| compound | symmetry | system | method | remark | result | observed |
|---|---|---|---|---|---|---|
| NbCu5 | Cmmm | - | DFT (r2SCAN) | - | ρ_calc 8.957 g/cc; average nearest-neighbor distance 2.519 angstrom; lattice parameter a 4.322 angstrom; unit-cell edge length b 8.111 angstrom; lattice parameter c 4.343 angstrom; mean distance d_avg of the 12 nearest atoms from the Cu site 2.662 angstrom | - |
| MgZn3S4 | R3m | - | hybrid DFT (HSE06) | - | ρ_calc 3.510 g/cc; average nearest-neighbor distance 2.358 angstrom; lattice parameter a 3.875 angstrom; lattice parameter c 38.06 angstrom; mean distance d_avg of the 4 nearest atoms from the S site 2.375 angstrom | - |
| ZnNi2Ge | P4/mmm | - | DFT (r2SCAN) | - | ρ_calc 8.946 g/cc; average nearest-neighbor distance 2.489 angstrom; lattice parameter a 3.988 angstrom; lattice parameter c 2.981 angstrom; mean distance d_avg of the 12 nearest atoms from the Zn site 2.600 angstrom | - |
| NaAlGeO4 | I-4 | - | DFT (r2SCAN) | - | ρ_calc 3.175 g/cc; average nearest-neighbor distance 1.839 angstrom; lattice parameter a 5.050 angstrom; lattice parameter c 7.652 angstrom; mean distance d_avg of the 4 nearest atoms from the Al site 1.748 angstrom | - |
| LiNaAg2Se2 | P-3m1 | - | hybrid DFT (HSE06) | - | ρ_calc 5.347 g/cc; average nearest-neighbor distance 2.766 angstrom; lattice parameter a 4.462 angstrom; lattice parameter c 7.269 angstrom; mean distance d_avg of the 12 nearest atoms from the Li site 2.983 angstrom | - |
| Ga2AlAs2Sb5 | R3m | - | DFT (r2SCAN) | - | ρ_calc 5.113 g/cc; average nearest-neighbor distance 2.671 angstrom; lattice parameter a 4.676 angstrom; lattice parameter c 47.61 angstrom; mean distance d_avg of the 4 nearest atoms from the As site 2.695 angstrom | - |
| Ta6CSb | R-3 | - | DFT (r2SCAN) | - | ρ_calc 14.93 g/cc; average nearest-neighbor distance 2.258 angstrom; lattice parameter a 7.969 angstrom; lattice parameter c 7.399 angstrom; average first-shell bond length around the Ta site 2.156 angstrom | - |
| La2Zn | P4/mmm | - | DFT (r2SCAN) | - | ρ_calc 6.329 g/cc; average nearest-neighbor distance 3.306 angstrom; lattice parameter a 3.793 angstrom; lattice parameter c 12.52 angstrom; mean distance d_avg of the 12 nearest atoms from the Zn site 3.420 angstrom | - |
| B20 NiSi | P213 | -2% biaxial strain in the (001) plane | DFT (r2SCAN) | - | ρ_calc 6.537 g/cc; average nearest-neighbor distance 2.333 angstrom; minimum distance from Si to its nearest neighbors 2.333 angstrom; maximum distance from Si to its first-shell neighbors 2.441 angstrom; strain along the (001) plane normal 3.146 % | unstrained NiSi (Pnma): density = 5.92 g/cm³ |
| RbZnInBr6 | P312 | - | DFT (r2SCAN) | - | ρ_calc 3.914 g/cc; average nearest-neighbor distance 2.727 angstrom; lattice parameter a 6.855 angstrom; lattice parameter c 7.769 angstrom; mean distance d_avg of the 6 nearest atoms from the Zn site 2.628 angstrom | - |
| Nb | - | +1% biaxial strain in the (001) plane | DFT (r2SCAN) | - | ρ_calc 8.495 g/cc; average nearest-neighbor distance 2.868 angstrom; minimum distance from Nb to its nearest neighbors 2.868 angstrom; maximum distance from Nb to its first-shell neighbors 2.868 angstrom; strain along the (001) plane normal -1.105 % | unstrained Nb (cubic, Im-3m): density = 8.57 g/cm³ (298 K) |
| WPt2S2Se4 | P3m1 | - | r2SCAN+rVV10 | - | ρ_calc 8.465 g/cc; average nearest-neighbor distance 2.469 angstrom; lattice parameter a 3.559 angstrom; lattice parameter c 17.06 angstrom; mean distance d_avg of the 6 nearest atoms from the W site 2.523 angstrom | - |
| SnAl2In | Fm-3m | - | DFT (r2SCAN) | - | ρ_calc 5.453 g/cc; average nearest-neighbor distance 3.052 angstrom; lattice parameter a 7.049 angstrom; mean distance d_avg of the 8 nearest atoms from the Al site 3.052 angstrom | - |
| ZnBe3Se4 | Amm2 | - | DFT (r2SCAN) | - | ρ_calc 4.564 g/cc; average nearest-neighbor distance 2.261 angstrom; lattice parameter a 3.736 angstrom; unit-cell edge length b 7.489 angstrom; lattice parameter c 10.62 angstrom; mean distance d_avg of the 4 nearest atoms from the Be site 2.263 angstrom | - |
| InSr2O3F | P4/nmm | - | hybrid DFT (HSE06) | - | ρ_calc 5.377 g/cc; average nearest-neighbor distance 2.220 angstrom; lattice parameter a 4.100 angstrom; lattice parameter c 13.12 angstrom; average first-shell bond length around the Sr site 2.491 angstrom | - |
| TlGa2AlAs4 | I-42m | - | DFT (r2SCAN) | - | ρ_calc 5.682 g/cc; average nearest-neighbor distance 2.485 angstrom; lattice parameter a 5.803 angstrom; lattice parameter c 11.64 angstrom; mean distance d_avg of the 4 nearest atoms from the Tl site 2.671 angstrom | - |
| SrCsAs | P4/nmm | - | DFT (r2SCAN) | - | ρ_calc 3.925 g/cc; average nearest-neighbor distance 3.304 angstrom; lattice parameter a 5.480 angstrom; lattice parameter c 8.325 angstrom; mean distance d_avg of the 4 nearest atoms from the Sr site 3.137 angstrom | - |
| B4AsP3 | Cm | - | hybrid DFT (HSE06) | - | ρ_calc 3.635 g/cc; average nearest-neighbor distance 1.966 angstrom; lattice parameter a 12.06 angstrom; unit-cell edge length b 3.226 angstrom; lattice parameter c 5.589 angstrom; lattice parameter β (conventional cell) 117.6 degrees | - |
| VFe4Pd | F-43m | - | DFT (r2SCAN) | doubtful | ρ_calc 8.154 g/cc; average nearest-neighbor distance 2.521 angstrom; lattice parameter a 6.769 angstrom; mean distance d_avg of the 16 nearest atoms from the V site 2.836 angstrom | - |
| ZnAu4Ge2 | P4/mmm | - | DFT (r2SCAN) | - | ρ_calc 13.05 g/cc; average nearest-neighbor distance 2.721 angstrom; lattice parameter a 4.464 angstrom; lattice parameter c 6.376 angstrom; mean distance d_avg of the 12 nearest atoms from the Au site 2.964 angstrom | - |
| Ga4InRhY | P4/mmm | - | DFT (r2SCAN) | - | ρ_calc 7.362 g/cc; average nearest-neighbor distance 2.697 angstrom; lattice parameter a 4.396 angstrom; lattice parameter c 6.833 angstrom; mean distance d_avg of the 8 nearest atoms from the Rh site 2.558 angstrom | - |
| Ti2Ca3O7 | I4/mmm | - | hybrid DFT (HSE06) | - | ρ_calc 3.807 g/cc; average nearest-neighbor distance 2.042 angstrom; lattice parameter a 3.836 angstrom; lattice parameter c 19.45 angstrom; average first-shell bond length around the Ca site 2.642 angstrom | Ti2Ca3O7 (Cmc21): density = 3.75 g/cm³ (annealed at 1200 C) |
| Al3AuNi4 | P4/mmm | - | DFT (r2SCAN) | - | ρ_calc 8.675 g/cc; average nearest-neighbor distance 2.474 angstrom; lattice parameter a 2.883 angstrom; lattice parameter c 11.81 angstrom; mean distance d_avg of the 8 nearest atoms from the Au site 2.683 angstrom | - |
| ScLaO3 | R-3 | - | DFT (r2SCAN) | - | ρ_calc 5.360 g/cc; average nearest-neighbor distance 2.149 angstrom; lattice parameter a 5.688 angstrom; lattice parameter c 15.38 angstrom; mean distance d_avg of the 6 nearest atoms from the Sc site 2.142 angstrom | ScLaO3 (perovskite, Pnma): density = 5.786 g/cm³ (from unit-cell volume) |